[DFT (r2SCAN)] IrRh4In5 (P4/mmm), (110) surface, 8.8 Å film: computed band gap = 0.00 eV
[DFT (r2SCAN)] NiCo (Pnma, No. 62): atomic volume = 10.6 Å³/atom
[hybrid DFT (HSE06)] Hf2PtAu (P21/m), (010) surface, 8.7 Å film (remark: doubtful: it includes the strain energy of another functional's geometry): γ_surf = 2.00 J/m²
[r2SCAN+rVV10] IrB (Cmcm, No. 63), Mn_{Ir}, 1 of 16 replaced: DOS near EF (about ±0.4 eV) = 0.147 states/eV per atom
[MACE-MPA-0+D3(BJ) (machine-learned potential)] CuLa3O6 (P2/m, No. 10) (remark: without LO-TO splitting): ω_max(Γ) = 595 cm⁻¹
[PBEsol+D3(BJ)] (10-10)-oriented SrTe surface (P63/mmc, No. 194), 15.9 Å slab: γ_surf = 0.81 J/m²
[HSEsol] (010)-oriented VTi2WC4 surface (C2/m, No. 12), 4.5 Å slab: E_vac − EF = 4.40 eV
[PET-MAD-S 1.6 (machine-learned potential)] AlNi2Hf2Sb (Fdd2, No. 43), Nb_{Hf}, 1 of 8 replaced: energy of substitution = 1.04 eV
[hybrid DFT (HSE06)] Pd3Zr (I4/mmm, No. 139): DOS near EF (about ±0.2 eV) = 0.276 states/eV per atom, mean carrier speed at the Fermi energy = 6.804 10⁵ m/s
[PET-MAD-S 1.6 (machine-learned potential)] Al4Nb2La (I4/mmm, No. 139): atomic volume = 19.3 Å³/atom
[HSE06+D3(BJ)] In2Sb4Se4Te5 (Cm, No. 8), ultrathin sheet, 1-layer-thick film: valence band maximum below the vacuum level = 5.45 eV
[HSE06+D3(BJ)] Ta2HfSe6 (C2/m, No. 12): DOS near EF (about ±0.2 eV) = 0.400 states/eV per atom